PBEsol on r2SCAN geometries run on TaN in P-6m2, dissolved Ir, rich limits set by the pure elements or spontaneous vacancies, ignoring other compounds (remark: the same calculation in r2SCAN missed its lab check) finished: equilibrium activation energy of diffusion by N vacancies, from its most stable site (Ta-rich) = 7.77 eV, equilibrium activation energy of diffusion by N vacancies, from its most stable site (N-rich) = 15.77 eV